Simulation summary

## amorphous InGaZnO_x (In/Ga/Zn molar ratio 1/3/2), O atom (bonded to 3 In and 1 Ga; 3.64 Å from the defect) at interstitial H (charge +1; as a hydroxyl; nearest metals Zn at 2.5 Å, In at 2.7 Å, Zn at 2.8 Å, Ga at 3.0 Å and Zn at 3.0 Å)
r²SCAN results
remark: not checked against measurements; a learned potential made the glass; without the cell's charged background, about 0.2 eV higher per unit of positive charge; with the core hole its sign may differ
initial-state O 1s binding-energy shift (relative to its element's mean in the defect-free film): 0.15 eV
initial-state O 1s binding-energy shift (relative to the same atom without the defect): 0.43 eV

## a-InGaZnO$_{4}$ (cooling rate 270 K/ps), O atom (bonded to 1 In, 1 Ga and 2 Zn; 3.36 Å from the defect) at an O vacancy (charge +2; the missing O was bonded to 2 In and 1 Zn; nearest metals Zn at 2.0 Å, In at 2.5 Å, In at 2.6 Å, Zn at 2.8 Å and Zn at 3.0 Å)
r²SCAN results
remark: not checked against measurements; a learned potential made the glass; includes a lasting rearrangement of the glass; without the cell's charged background, about 0.2 eV higher per unit of positive charge; with the core hole its sign may differ
initial-state O 1s binding-energy shift (relative to its element's mean in the defect-free film): 0.05 eV
initial-state O 1s binding-energy shift (relative to the same atom without the defect): 0.12 eV

## amorphous InGaZnO_x (In/Ga/Zn molar ratio 1/1/2), O atom (bonded to 1 In and 2 Ga; 2.41 Å from the defect) at interstitial H (charge -1; as a hydroxyl; nearest metals Ga at 2.4 Å, In at 2.7 Å, In at 2.8 Å, Zn at 3.0 Å and In at 3.0 Å)
r²SCAN results
remark: not checked against measurements; a learned potential made the glass; it may ionize in a larger cell; metals trap two of the electrons, and in HSE06 such forms are almost never as stable as charge +1; includes a lasting rearrangement of the glass; without the cell's charged background, about 0.2 eV higher per unit of positive charge; with the core hole its sign may differ
initial-state O 1s binding-energy shift (relative to its element's mean in the defect-free film): 0.06 eV
initial-state O 1s binding-energy shift (relative to the same atom without the defect): -0.01 eV

## In-Ga-O in the amorphous phase (In:Ga at. ratio 3:1), O atom (bonded to 2 In and 1 Ga; 2.69 Å from the defect) at an O vacancy holding two H (charge 0; as two H on metals; the missing O was bonded to 2 In and 2 Ga; nearest metals Ga at 2.1 Å, In at 2.1 Å, Ga at 2.2 Å, In at 2.5 Å and Ga at 3.3 Å)
r²SCAN results
remark: not checked against measurements; a learned potential made the glass; with the core hole its sign may differ
initial-state O 1s binding-energy shift (relative to its element's mean in the defect-free film): -0.22 eV
initial-state O 1s binding-energy shift (relative to the same atom without the defect): -0.05 eV